{"formula": "AlN3ScY", "sg": "#44", "case": "under uniaxial strain of +2.4% in the [001] direction", "xc": "DFT-PBEsol", "lattice constant a [Å]": 3.135, "cell length b [Å]": 4.593, "c [Å]": 9.668, "crystal density [g/cm3]": 4.839, "mean NN distance [Å]": 2.166, "minimum first-shell coordination distance d_min of Y [Å]": 2.298}
{"formula": "STi", "sg": "#166", "xc": "BLYP", "density of states within about 0.2 eV of the Fermi energy [states/eV per atom]": 0.809}
{"formula": "ordered Mg0.5Cd0.25Zn0.25Se", "sg": "#166", "xc": "DFT-PBEsol", "lowest ω_opt(Γ) (< 0 if imaginary) [cm^-1]": 41.95}
{"formula": "Rb2VNbO6", "sg": "Fm-3m", "xc": "DFT-HSE06", "computed E_gap [eV]": 1.63}
{"formula": "Cl2InTe2Y", "case": "two-dimensional crystal, both in-plane lattice constants changed by +1.2%", "xc": "DFT-PBE", "remark": "doubtful", "EA [eV]": 3.93}
{"formula": "Zr2GeSiO8", "sg": "I-4", "xc": "rigid-ion Morse (force field)", "atomic volume [Å³ per atom]": 10.2}
{"formula": "HfN2W", "sg": "#187", "xc": "rSCAN", "atomic volume [Å³ per atom]": 10.7}
{"formula": "Cd2TeSe", "sg": "P-4m2", "case": "-4.5% biaxial strain in the (001) plane, other dimensions held", "xc": "PBEsol+D3(BJ)", "lowest ω_opt(Γ) (< 0 if imaginary) [cm^-1]": -30.80}
{"formula": "Y4AgHg2Cd", "sg": "R-3m", "case": "on the lattice of Y4AgHg2In", "xc": "DFT-PBEsol", "density of states within about 0.2 eV of the Fermi energy [states/eV per atom]": 0.922}
{"formula": "AuInO6Zr2", "sg": "#25", "xc": "HSE06@PBE", "computed E_gap [eV]": 2.01}
{"formula": "FScTe3Zn2", "sg": "#187", "xc": "optB88-vdW", "density of states within about 0.2 eV of the Fermi energy [states/eV per atom]": 0.163}
{"formula": "ordered Hf0.5Zr0.5O2", "sg": "#7", "case": "biaxially strained by -2% in the (100) plane", "xc": "DFT-r2SCAN", "average electron effective mass [m0]": 1.74}
{"formula": "MoN3Ti2", "sg": "#164", "xc": "DFT-PBE", "atomic volume [Å³ per atom]": 9.8}
{"formula": "AsBaNi2Sb", "sg": "#107", "case": "under uniaxial strain of +4.5% in the [001] direction", "xc": "DFT-PBEsol", "mean strain normal to the load axis [%]": -1.381}
{"formula": "4H-SiC", "sg": "P63mc", "case": "+1% biaxial strain in the (10-10) plane, other dimensions held", "xc": "MACE-MPA-0 (machine-learned potential)", "total energy per atom referenced to zero strain [meV per atom]": 3.620, "⟨σ∥⟩ (tension positive) [GPa]": 5.371}
{"formula": "1T-Se2Sn", "sg": "#164", "case": "under uniaxial strain of -1.5% in the [1-100] direction", "xc": "DFT (LDA)", "total energy per atom referenced to zero strain [meV per atom]": 1.680, "uniaxial stress (tension positive) [GPa]": -1.420}
{"formula": "Al4PAs3", "sg": "Cm", "case": "-2.25% biaxial strain in the (001) plane", "xc": "GW (G0W0@PBE)", "computed E_gap [eV]": 2.21}
{"formula": "2H-I2Pb", "case": "biaxially strained by -1.5% in the (0001) plane", "xc": "rev-vdW-DF2", "computed lowest direct bandgap [eV]": 2.156, "expt.": "unstrained I2Pb (P-3m1): band gap 2.55 eV"}
{"formula": "ordered BaAl0.25Ga0.75SiH", "sg": "#156", "xc": "DFT-PBEsol", "crystal density [g/cm3]": 4.681, "mean NN distance [Å]": 2.127, "lattice constant a [Å]": 8.523, "c [Å]": 5.085, "average nearest-neighbor distance at the 3-coordinate Ba site [Å]": 2.534}
{"formula": "Hf2Se8TaZr", "case": "two-dimensional crystal, +1% in-plane uniaxial strain perpendicular to the shortest lattice vector", "xc": "DFT-PBEsol", "work function φ [eV]": 5.06}
{"formula": "KLaO6Sn2", "sg": "#123", "case": "under uniaxial strain of -3% in the [001] direction", "xc": "HSE06@PBE", "computed lowest direct bandgap [eV]": 4.001}
{"formula": "GaInO4Zn", "sg": "#160", "case": "biaxially strained by +2.4% in the (0001) plane", "xc": "PET-OMat-S (machine-learned potential)", "lowest ω_opt(Γ) (< 0 if imaginary) [cm^-1]": 87.81}
{"formula": "Ga3AlN3P", "sg": "Cm", "case": "-1% uniaxial strain along [001]", "xc": "DFT-PBEsol", "density of states within about 0.2 eV of the Fermi energy [states/eV per atom]": 0.020, "total energy per atom referenced to zero strain [meV per atom]": 0.821, "uniaxial stress (tension positive) [GPa]": -2.007}
{"formula": "Sn", "sg": "Pm-3m", "xc": "DFT-PBE", "crystal density [g/cm3]": 6.674, "mean NN distance [Å]": 3.091, "lattice constant a [Å]": 3.091, "average nearest-neighbor distance at the 3-coordinate Sn site [Å]": 3.091, "expt.": "Sn (white, I41/amd): density 7.265 g/cm³"}